{"compound": "CuLaSi", "space_group": "P63/mmc, No. 194", "method": "DFT (PBEsol)", "mass per unit volume [g/cm³]": 6.16, "decomposition energy ΔEd (compound minus competing phases) [meV/atom]": -19, "density of states at the Fermi energy [per eV per atom]": 0.37}
{"compound": "Al7Zn5", "space_group": "Pmm2, No. 25", "system": "(1 3 0) surface", "method": "r2SCAN meta-GGA", "work function [eV]": 4.05}
{"compound": "Ti5Mo", "space_group": "P-1", "method": "r2SCAN meta-GGA", "shear modulus [GPa]": 53, "modulus of elasticity [GPa]": 139}
{"compound": "α-Al2O4Sr", "system": "neutral O vacancy", "method": "r2SCAN meta-GGA", "M_tot(with vacancy) − M_tot(pristine) [μB]": 0.00}